When Sr2AuAs (R-3m) is calculated with SCAN (remark: doubtful: it includes the strain energy of another functional's geometry), the structural energy difference relative to the Fm-3m form is 52.52 meV per atom. When tetragonal Lu1 Pd2 Si2 (No. 139) is calculated with OFR2 (remark: doubtful: it includes the strain energy of another functional's geometry), the enthalpy of formation is -0.88 eV per atom.